Formula & System & Functional & Remark & (0/-1) charge transition level above the VBM of monoclinic HfO2 [eV] & (-1/-2) charge transition level above the VBM of monoclinic HfO2 [eV] \\
\hline
an O vacancy near the interface of monoclinic HfO2(001) on amorphous SiO2 & 0.5 Å into the monoclinic HfO2 from interface 2, at a site bonded to 2 Hf + 1 Si & HISS & one site in one model; the same calculation in HSE06 missed its lab check & 5.88 & 6.49 \\